First-principles data

Na2BrCl (P4/mmm) by HSE06+BSE -> n_BSE(589 nm) 1.833
PtAlSi (P4/nmm, no. 129) by optB86b-vdW -> volume per atom 16.6 Å³ per atom
KCuH2 (C2/m, no. 12), +3% strain applied along the [001] axis by RS-DDH -> calculated Eg 2.93 eV
W2MoPt (P4/mmm, no. 123) by DFT (LDA) -> ΔEf -0.06 eV/atom
W2RuCu (Cmmm, no. 65), using the W2RuPt cell parameters by DFT-r2SCAN (remark: doubtful) -> mean Fermi speed 4.682 10⁵ m/s
Sc2S (P4/nmm, no. 129) by DFT-PBEsol -> volume per atom 20.0 Å³ per atom
LiScC (F-43m, no. 216), -2% strain applied along the [111] axis by DFT-r2SCAN -> volume per atom 12.4 Å³ per atom
Ga5P4Sb (I-4) by DFT-r2SCAN -> ΔEf -0.44 eV/atom
Sc6As3TeSe2 (C2/m) by DFT-HSE06 -> calculated Eg 0.00 eV
YPt2Cu (I4/mmm, no. 139) by BEEF-vdW -> electronic density of states near the Fermi level (within about 0.2 eV) 0.315 states/eV per atom, mean Fermi speed 6.830 10⁵ m/s
CsRb3S2 (P-4m2) by DFT-PBEsol -> calculated smallest direct gap 1.983 eV
SnSiO4 (I41/a) by DFT-PBEsol -> static k value 17.7